Simulation summary

Calculations on neutral Au on the Al site in cubic Hf3Au2Al (space group Fd-3m) (24-atom cell, from the pure elements) with rev-vdW-DF2 (remark: doubtful: it includes the strain energy of another functional's geometry) yield a formation energy of 0.81 eV. Calculations on neutral Bi on the Sn site in tetragonal LaSnBi2 (space group P4/mmm) (32-atom cell, from the pure elements) with HSE06 (remark: doubtful: it includes the strain energy of another functional's geometry) yield a formation energy of -0.18 eV. Calculations on a neutral vacant O site in tetragonal hafnium germanate (space group I4_1/amd) (36-atom cell, from the pure elements) with SevenNet-l3i5 (machine-learned potential) yield a formation energy of 3.48 eV. Calculations on a neutral Nb interstitial in monoclinic Ta2Nb6AsP7 (space group Pm) (32-atom cell, from the pure elements) with LDA (remark: doubtful: it includes the strain energy of another functional's geometry) yield a formation energy of 4.70 eV. Calculations on a neutral vacant Ni site in cubic W3Ni2N (space group P4_132) (24-atom cell, from the pure elements) with HSE06 (remark: doubtful: it includes the strain energy of another functional's geometry) yield a formation energy of 2.67 eV. With rVV10, we obtain for neutral Se on the S site (site 1 of 6) in trigonal Hf4ZrS6Se4 (space group P3m1) (45-atom cell, from the pure elements) a formation energy of 0.62 eV. Calculations on neutral W on the Rh site in tetragonal W2IrRh (space group I4/mmm) (32-atom cell, from the pure elements) with GGA-PBEsol yield a formation energy of 1.50 eV. With HSE06, we obtain for a neutral vacant Ga site in monoclinic Ca2Pt2GaSn3 (space group Cm) (32-atom cell, from the pure elements) (remark: doubtful: it includes the strain energy of another functional's geometry) a formation energy of 1.11 eV. Calculations on a neutral vacant As site (site 8 of 8) in rhombohedral ordered Ga0.25Al0.75As (space group R3m) (48-atom cell, from the pure elements) with PBEsol+D3 (remark: doubtful: it includes the strain energy of another functional's geometry) yield a formation energy of 3.88 eV. With r2SCAN+D3(BJ)-ATM, we obtain for a neutral vacant F site in monoclinic Cs2HfF4Cl2 (space group C2/m) (36-atom cell, from the pure elements) a formation energy of 6.75 eV. Calculations on a neutral vacant N site (next to 2 Ni) in orthorhombic Ca2CoNiN2 (space group Pmmm) (24-atom cell, from the pure elements) with GGA-PBEsol (remark: doubtful) yield a formation energy of 3.13 eV. Calculations on a neutral vacant Al site (site 1 of 3) in tetragonal Ti4AgAl5 (space group P4/mmm) (40-atom cell, from the pure elements) with vdW-DF3-opt1 (remark: doubtful: it includes the strain energy of another functional's geometry) yield a formation energy of 2.74 eV.